Calculated properties

hydroxylated monoclinic HfO₂(1̄11) surface (2.3 terminal OH/nm², 2.3 bridging OH/nm²), surface O atom (bonded to 2 H and Hf; donating an H bond to Cl; 0.4 Å above the adsorbate-free surface's top heavy atom) beside intact adsorbed NbCl5, coverage 0.76 per nm²; r²SCAN ΔSCF on r²SCAN+rVV10 geometries (remark: its lab check passed, but had no case like this; a bond of the surface opens); O 1s core-level binding energy (CLBE, from the surface's pre-adsorption vacuum level, aligned to one measured peak): 538.86 eV; ΔBE(O 1s) vs. the substrate peak: 3.66 eV; initial-state term of ΔE_B(O 1s) relative to the substrate line: 1.66 eV; O 1s final-state shift vs. the substrate line: 2.00 eV
non-crystalline In-Zn oxide of metal composition In:Zn = 1:2, O atom (bonded to 4 Zn; 3.13 Å from the defect) at an O vacancy holding one H (charge +1; as H on metal; the missing O was bonded to 1 In and 3 Zn; nearest metals Zn at 1.7 Å, In at 1.9 Å, Zn at 2.2 Å, Zn at 2.7 Å and In at 3.3 Å); r2SCAN (remark: such values missed their lab check; a learned potential made the glass; the sign means little, as η is near 1); ¹⁷O NMR quadrupolar coupling parameter C_Q: 2.42 MHz; quadrupole asymmetry parameter η: 0.94
HfO₂ on (001)-oriented Si, O atom (bonded to 1 Si at 1.59 Å and 1 Hf at 2.08 Å with an angle of 143°; 3.4 Å from the defect's centre; 1.0 Å into the amorphous HfO2 from the interface) at a Si dangling bond (backed by two Si and one O) with P in place of the Si (charge -2; 0.4 Å into the Si from the interface) in a stack; HSE06 (remark: one small model of the interface; includes a wider rearrangement of the stack); ground-state IAO charge of O: -0.86 e
N at the Σ17 (410)[001] symmetric tilt grain boundary in fcc Cu, substituting on the most compressed Cu site, one solute atom per 0.79 nm²; r2SCAN (remark: this method missed its lab check); E_seg vs. interstitial solute in bulk Cu (E_seg < 0: segregation favored): -0.24 eV
thermal ALD of Ni on Ni(111) from Ni(CH2CHCH2)2, then O3, then H2, doses: 10 Pa for 2 s then 100 Pa for 10 s then 100 Pa for 10 s, with 5 s purges; a mean-field microkinetic model on rev-vdW-DF2 (worse than guessing on published processes) (remark: this model missed its lab check; may miss an oxide, with no Hubbard U; the model has no sink for the precursor's carbon, so any that stays limits growth; by-products leave only because the model's crowding weakens their binding; unlimited, CVD-like growth from an endless supply of gas, with solid C favoured); net Ni deposition per ALD cycle at 300 °C: 3.6 atoms/nm²; net Ni deposition per ALD cycle at 400 °C: 9.5 atoms/nm²
HfO₂:Er (Pca2₁, 6.25% cation-site substitution, 1.56% of O sites vacant for charge balance), (111) film at 0% biaxial strain, one quasi-random Hf30Er2O63 cell, uniform polarization reversal through the tetragonal structure; LDA (remark: the same calculation in r2SCAN+rVV10 missed its lab check; real films switch at far lower fields); intrinsic coercive field from the maximum slope of the switching path, forward: 13.9 MV/cm; E_c,int from the path's maximum slope, backward direction: 13.8 MV/cm
initially bare MgO(100), after adsorbing 8.5 HBr per nm², reaction HBr(g) → HBr(surface, split or whole), 1.41 nm² cell; HSE06//r²SCAN+rVV10 (remark: not checked against measurements; a rebuilt layer, which a real surface needn't reach); average reaction energy from 5.7 per nm² to this coverage: -1.30 eV
reactant complex of the gas-phase reaction Al(CH3CH(CH3)O)(CH3)2 + SiF(OSiH3)3 → Al(CH3CH(CH3)O)(CH3)F + Si(CH3)(OSiH3)3, singlet; second reactant: a molecular model of a fluoride; surface modeled: silica; PW6B95-D3(BJ)//ωB97X-D3(BJ) (remark: not checked against measurements); H − H(separated reactants) at 298 K: -99.8 kJ mol⁻¹
SrTiO₃ in the cubic Pm-3m structure with 12.5% of the Ti atoms replaced by Ta (2.1×10²¹ cm⁻³), periodic array of neutral dopants, at the undoped r2SCAN lattice, no spin-orbit coupling; r2SCAN (remark: not checked against measurements; forms that distort the whole host were lower); E_F − E_CBM: 0.241 eV
monoclinic ZrO₂, Ca substitutional on Zr neighboring an O vacancy, charge +1, spin 1/2, on the O site with 3 Zr at a mean 2.09 Å, about C1 symmetry, nucleus: Ca with 6 O at 2.21 to 2.33 Å, part of the defect, 2.27 Å from the atom with the most spin; r²SCAN on HSE06 geometries (remark: this charge is never the stable one; the isotropic part lacks core polarization); isotropic hyperfine coupling constant a_iso of ⁴³Ca: 2.46 MHz; anisotropic ⁴³Ca hyperfine constant b (A∥ = a + 2b): -0.64 MHz
near-interface H interstitial in the m-ZrO₂(001)/a-SiO₂ stack, 1.5 Å into the amorphous SiO2 from interface 1, bonded to 1 O at charge +1, bonded to 1 Si at charge -1, Fermi level at the VBM of monoclinic ZrO2, against H2 molecules; HSE06 (remark: one site in one model; includes a wider rearrangement of the stack; not checked against measurements); formation energy, charge state -1: 4.57 eV
rutile TiO₂ (P4₂/mnm), Mn substitutional on Ti, charge +1, spin 2, about C1 symmetry, nucleus: Ti with 6 O at 1.81 to 2.19 Å, 3.82 Å from the atom with the most spin, mean of 2 alike; HSE06 (remark: hardly checked against measurements for such a metal; a lower, rearranged state exists); isotropic part of the ⁴⁷Ti hyperfine tensor: 0.60 MHz; ⁴⁷Ti anisotropic hyperfine coupling b (A∥ = a + 2b): 0.03 MHz
wurtzite BeO, Cr interstitial migration, path: the lowest for long-range travel within one plane, charge +3; r2SCAN (remark: a rival form or path lies close; the supercell may bias an open shell's anisotropy; not checked against measurements); ΔP_min, lowest principal value of the transition-state elastic dipole tensor less the orientational average of the ground-state one (P > 0 for expansion): -8.6 eV; ΔP_2 (ΔP_1 ≤ ΔP_2 ≤ ΔP_3), principal values of the saddle-point elastic dipole minus the orientation-averaged ground-state dipole, positive = expansive: 1.3 eV; maximum eigenvalue of the elastic dipole difference P_saddle − ⟨P_gs⟩, with ⟨ ⟩ the average over orientations (positive = expansive): 4.7 eV
Si on Al's site near the interface of amorphous Al2O3 on amorphous SiO2, 4.9 Å into the amorphous Al2O3 from interface 2, at a site bonded to 5 O; TASK (remark: one site in one model; a metastable level in HSE06; includes a wider rearrangement of the stack; the same calculation in HSE06 missed its lab check); +1/0 trap level above the valence band edge of amorphous Al₂O₃: 4.61 eV
aqueous Ti(OH)₂F-OTi(OH)₃ + H₃PO₄ reaction (Ti–O cleavage, TiO₂ cluster model), 3 further explicit waters, etchant at 1 mol/L, a path on which the metal first binds the new group; ωB97M-V/SMD//B3LYP-D4 (remark: this method missed its lab check; the vibrations don't confirm a saddle; the metal has fewer neighbors than in many solids, so may react far more easily than its film; the metal may hold too few waters; ωB97M-V's barriers on metals are below measured ones; forms with a further bridge, which can be much lower, were left out); overall free-energy barrier ΔG‡ (25 °C, largest climb from the reactants or any earlier minimum): 49.7 kJ mol⁻¹; per-bond log10 TST rate (rate in s⁻¹) for 1 M etchant at T = 25 °C: 4.1
HfO₂ in the polar orthorhombic Pca2_1 structure with Mg replacing 3.12% of the cations and O vacancies on 1.56% (compensating) and 3.12% (uncompensated) of the O sites, stress-free, one quasi-random Hf31MgO61 cell; r2SCAN (remark: not checked against measurements); B_H: 208 GPa; G_H: 106 GPa
amorphous Si4O5N2, reaction Si-O + HCl → Si-Cl + H-O of one molecule with one Si-O bond, at one 1.64 Å bond picked for a low transition state and for a low product, with the attacked Si bonded to 3 O and 1 N, and the leaving O to 2 Si at an angle of 94° to the bond, before the molecule comes; r²SCAN+rVV10 (remark: a learned potential made the glass); QTAIM charge of the attacked Si center: 3.21 e; Bader charge on the leaving O atom: -1.61 e
Ta on the Si site at the (112)[11̄0] symmetric tilt grain boundary in C11b WSi₂, one solute atom per 0.82 nm²; RPBE (remark: not checked against measurements; the solute relaxes over 1 Å off that site); solute binding energy at the most stable site relative to a substitutional site in bulk WSi₂, negative if bound: -2.29 eV
organosilicate glass (SiCOH) with one methyl group to each Si (modelled as Si22C22O33H66), reaction Si-O + CH3OH → Si-OCH3 + H-O of one molecule with one Si-O bond, at one 1.63 Å bond picked as typical, with the attacked Si bonded to 3 O and 1 C, and the leaving O to 2 Si at an angle of 148° to the bond; r²SCAN+rVV10 (remark: not checked against measurements; the glass is a bond-switching model); encounter complex energy relative to the infinitely separated molecule and glass: -0.38 eV
non-crystalline Ga-Zn oxide of metal composition Ga:Zn = 1:2, O vacancy holding one H (charge 0; as H on metal; the missing O was bonded to 1 Ga and 3 Zn; nearest metals Ga at 1.7 Å, Zn at 2.0 Å, Zn at 2.8 Å, Zn at 3.1 Å and Ga at 3.5 Å); LAK on r²SCAN geometries (remark: not checked against measurements; a learned potential made the glass; the structure isn't a minimum in HSE06; it may ionize in a larger cell; this form is never the stable one in HSE06); standard deviation σ of the entire In, Ga and H hyperfine pattern in ESR: 3.7 mT; rms EPR linewidth ΔB_rms (whole pattern, In, Ga and H hyperfine structure, top-contributing nucleus left out): 2.9 mT; PR_spin (fraction of cell, ≈160 atoms): 0.039
Mn_6 cluster on α-cristobalite SiO₂(101) (2.4 OSiMe3/nm², 2.4 OH/nm²), lowest heaped or upright form; r²SCAN+rVV10 (remark: may include a change of the surface itself; an atom lies within the surface; its magnetic state differs between methods); minimum Mn–Mn distance within the cluster: 2.57 Å; shortest interatomic distance to O in the surface: 2.17 Å; Q_Bader of the cluster: 0.45 e; Hirshfeld-partitioned net spin moment on the supported cluster: 25.7 Bohr magnetons; adhesion energy of the cluster to the support, without cluster relaxation energy (positive = attractive): 1.16 eV
amorphous In-Zn oxide (In:Zn = 1:3), Zn atom (neighbours O at 2.00, 2.02 and 2.08 Å; H at 1.62 Å; nearest metal Zn at 2.68 Å; 1.62 Å from the defect) at an O vacancy with one H 3.0 Å away (charge -1; as H on metal; the missing O was bonded to 1 In and 3 Zn; the metals nearest to the vacant site are Zn at 1.4 Å, Zn at 1.5 Å, In at 2.1 Å, Zn at 2.5 Å and Zn at 3.2 Å); LAK on r²SCAN geometries (remark: such values missed their lab check; a learned potential made the glass; it may ionize in a larger cell; metals trap two of the electrons, and in HSE06 such forms are almost never as stable as charge +1); QCC C_Q for Zn-67: 28.8 MHz; quadrupole asymmetry parameter η: 0.31
rs-ZnO with 4.17% La and 2.08% charge-compensating vacancies on the cation sites, stress-free, one quasi-random Zn45La2O48 cell; HSE06 on r²SCAN+rVV10 geometries (remark: not checked against measurements); ΔE_v relative to wurtzite (anion alignment): 0.01 eV; CBM offset from the wurtzite phase with alignment at the anions: 0.21 eV
GaAl3P4 (P-43m), interstitial Si, an ordered alloy; HSE06 (remark: a lower state may be missing; the guest may have taken a host atom's site; this method missed its lab check); (4+/2+) transition level above the valence band: 0.64 eV; (4+/2+) transition level below the conduction band: 1.66 eV